* Zn3Pd2Hf [P4mm, no. 99]: r2SCAN meta-GGA hafnium 5d occupation number per atom 3.3, barycentre of the filled part of the Hf 5d band referenced to the Fermi energy -2.33 eV, palladium 4d occupation number per atom 9.5, barycentre of the filled part of the Pd 4d band referenced to the Fermi energy -3.49 eV, zinc 3d occupation number per atom 10, barycentre of the filled part of the Zn 3d band referenced to the Fermi energy -7.55 eV
* Zn2Ti3O8 [R-3m]: r2SCAN meta-GGA average volume per atom 11.1 A^3/atom
* UPbSr2S6 [R3, no. 146]: r2SCAN+rVV10 mean Bader effective charge QB of Sr 1.57 e, mean Bader effective charge QB of Pb 1.12 e, mean Bader effective charge QB of U 2.19 e, mean Bader effective charge QB of S -1.08 e
* FeWNb2 [P4/mmm, no. 123]: r2SCAN meta-GGA μ_0M_s 0.23 T, DOS spin polarization at EF 27 %
* BaIn2SnBi2 [Pmc21]: r2SCAN+rVV10 mean Bader effective charge QB of Ba 1.21 e, mean Bader effective charge QB of In 0.10 e, mean Bader effective charge QB of Sn -0.24 e, mean Bader effective charge QB of Bi -0.59 e
* MnF6 [P-1, no. 2]: r2SCAN+U+rVV10 Mn atomic magnetic moment μ(Mn) 1.80 μ_B
* Ag2Ba3Ge3 [Cmcm, no. 63]: r2SCAN meta-GGA mean Bader effective charge QB of Ba 1.25 e, mean Bader effective charge QB of Ag -0.50 e, mean Bader effective charge QB of Ge -0.91 e
* Ag2InSe3 [Cc]: r2SCAN+rVV10 average volume per atom 26.8 A^3/atom
* Au3Zn7 [C2/m]: r2SCAN meta-GGA unscreened plasma energy of the conduction electrons 8.49 eV, minimum Drude plasma frequency over polarization directions 8.11 eV, energy of the lowest-lying plasmon 11.26 eV, Q_LSP (−ε′/ε″) at 633 nm 1.4, αs (opaque sample) 17 %, T_vis of a 10 nm film 20 %
* Be3AlH9 [Cc]: r2SCAN meta-GGA me* (DOS) 0.62 m₀, effective density of states for electrons at T = 300 K 1.2e+19 per cm³, E_CB2 − E_CB1 0.71 eV, hole effective mass mh* 2.1 m₀, valence band DOS mass 3.4 m₀, effective valence band density of states (300 K) 1.6e+20 per cm³
* MoCdLi2F8 [C2/m, no. 12]: r2SCAN+U electron effective mass 35.00 m₀
* Ga3PtLa2 [Fmmm, no. 69]: r2SCAN meta-GGA imaginary dielectric function ε2 (interband only) at 0.5 eV 62, imaginary dielectric function ε2 (interband only) at 0.75 eV 47, imaginary dielectric function ε2 (interband only) at 1 eV 32, imaginary dielectric function ε2 (interband only) at 1.25 eV 24, imaginary dielectric function ε2 (interband only) at 1.5 eV 18, imaginary dielectric function ε2 (interband only) at 2 eV 11